Calculated properties

## c-BN(110)/cubic C(110) stack
r2SCAN+rVV10 results
minimum interfacial distance: 1.52 Å

## Mn5Si3-type Y₅Si₃(101̄0)/cubic BaZrO₃(100) stack
r2SCAN+rVV10 results
minimum interfacial distance: 2.26 Å
interface dipole potential step ΔV: 0.854 eV

## WC-type MoP(101̄1)/monoclinic HgCdO₂(111̄) stack
r2SCAN+rVV10 results
minimum interfacial distance: 1.95 Å
interface dipole potential step ΔV: -0.00266 eV

## fcc Ag(100)/cubic Ge(100) stack
r2SCAN+rVV10 results
minimum interfacial distance: 2.66 Å
interface dipole potential step ΔV: -0.271 eV

## α2-Ti₃Al(202̄1)/cubic Li₃Sb(110) stack
r2SCAN+rVV10 results
minimum interfacial distance: 2.66 Å
interface dipole potential step ΔV: 0.657 eV

## cubic MgAu(110)/tetragonal CdZnTe₂(100) [zincblende (110)] stack
r2SCAN+rVV10 results
minimum interfacial distance: 2.76 Å
interface dipole potential step ΔV: -0.420 eV

## α-Ga(001)/hexagonal GaN(112̄0) stack
r2SCAN+rVV10 results
minimum interfacial distance: 1.94 Å
interface dipole potential step ΔV: -0.135 eV

## hexagonal V₂AlC(0001)/rock-salt LiF(100) stack
r2SCAN+rVV10 results
minimum interfacial distance: 2.82 Å
interface dipole potential step ΔV: 1.57 eV

## tetragonal Ta₂B(101)/rhombohedral B(101̄1) stack
r2SCAN+rVV10 results
minimum interfacial distance: 1.74 Å
interface dipole potential step ΔV: -0.911 eV

## hexagonal MgB₂(101̄1)/hexagonal MgTe(101̄0) stack
r2SCAN+rVV10 results
minimum interfacial distance: 2.30 Å
interface dipole potential step ΔV: -0.906 eV

## cubic YP(100)/rock-salt MgO(100) stack
r2SCAN+rVV10 results
minimum interfacial distance: 2.43 Å
interface dipole potential step ΔV: 0.699 eV

## rhombohedral Bi₄Se₃(0001)/tetragonal SnO₂(101) stack
r2SCAN+rVV10 results
minimum interfacial distance: 2.63 Å
interface dipole potential step ΔV: -1.49 eV

## fcc Ag(100)/orthorhombic SrHfO₃(010) stack
r2SCAN+rVV10 results
minimum interfacial distance: 2.36 Å
interface dipole potential step ΔV: 0.973 eV

## SiO₂(001) (P4₁2₁2)/cubic AlP(100) stack, fit 2
r2SCAN+rVV10 results
minimum interfacial distance: 1.74 Å

## tetragonal Mo₂B(001)/tetragonal ZnGeAs₂(100) stack
r2SCAN+rVV10 results
minimum interfacial distance: 2.51 Å
interface dipole potential step ΔV: 0.873 eV

## tetragonal MoSi₂(001)/cubic KCl(100) stack
r2SCAN+rVV10 results
minimum interfacial distance: 3.78 Å
interface dipole potential step ΔV: 0.448 eV